DFT results

According to r2SCAN, a ZrMoMn(031) slab [#74] has a work function φ of 3.83 eV.

At the r2SCAN+rVV10 level, the (21-31) surface of Pd20Sb7 [R-3] shows a work function φ of 4.69 eV.

According to r2SCAN, a Sc2GeSe(10-17) slab [#166] has a work function φ of 4.30 eV.

According to PBEsol, a T1-Mo5Si3(211) slab has a work function φ of 4.61 eV.

According to r2SCAN, a Ti6ON2(210) slab [#136] has a work function φ of 3.94 eV.

At the r2SCAN level, a BiThTe(101) slab [#129] shows a work function φ of 4.01 eV.

According to r2SCAN, a LuAg2(110) slab [#139] has a work function φ of 3.91 eV.

According to r2SCAN, the (310) surface of Sc2MgGa2 [P4/mbm] has a work function φ of 3.89 eV.

According to r2SCAN+rVV10, an Y2Zr3Ge4(001) slab [#14] has a work function φ of 3.45 eV.

According to PBEsol, a MoPt3Si4(210) slab [#62] has a work function φ of 5.02 eV.

According to r2SCAN, the (001) surface of ZrTa2C2 [Immm] has a work function φ of 2.57 eV.

At the r2SCAN+rVV10 level, the (10-14) surface of Bi2SbTe [R-3m] shows a work function φ of 4.26 eV.

According to r2SCAN, a Fe2Pt3(100) slab [#43] has a work function φ of 5.08 eV.

At the r2SCAN level, a BaNiSi2(010) slab [#63] (ISPIN = 1) shows a work function φ of 1.52 eV.

According to r2SCAN, a Zr7Pt10(101) slab [#64] has a work function φ of 4.16 eV.

At the r2SCAN level, a Mg2ZrIr3(132) slab [#65] shows a work function φ of 4.35 eV.

According to r2SCAN, a Mn4C(110) slab [#221] has a work function φ of 3.81 eV.

At the r2SCAN level, a Sc4AgZn3(11-20) slab [#166] shows a work function φ of 3.85 eV.

According to r2SCAN, a SmNi2Sb2(103) slab [#129] (ISPIN = 1) has a work function φ of 4.18 eV.

At the r2SCAN level, a β-MgPd3(110) slab [#221] shows a work function φ of 4.47 eV.

At the r2SCAN level, a CeAg2Si2(103) slab [#139] shows a work function φ of 3.86 eV.

At the r2SCAN level, a Cu2C3Se3(111) slab [#2] shows a work function φ of 5.10 eV.

At the r2SCAN+rVV10 level, the (01-13) surface of Sc2C [P-3m1] shows a work function φ of 3.21 eV.

According to r2SCAN, a full-Heusler Ru2TiGe(331) slab has a work function φ of 4.28 eV.